DFT results

Formula & Symmetry & Method & Mixing enthalpy with respect to I4̄ Ag₂CdGeTe₄ and I4̄ Ag₂CdGeS₄ [meV per atom] \\
\hline
Ag₂CdGeTeS₃ & P1 & DFT (r2SCAN) & 19.64 \\